DFT results

RPBE ΔSCF on r2SCAN+rVV10 geometries predicts that a Ge atom (bonded to 4 Cl, and to Ir of the surface) of intact adsorbed GeCl4 on bare Ir(111) (coverage 0.98 per nm²) (remark: not checked against measurements; partly dissociated, with a bond stretched by over 18%; a 3p hole stands in for the 3d one; at best metastable, as a reacted form is lower) has a XPS chemical shift of Ge 3d5/2 vs. Ge bonded to 4 Cl in GeCl<sub>4</sub>(g) (adsorbate-free surface work function added) of -3.64 eV.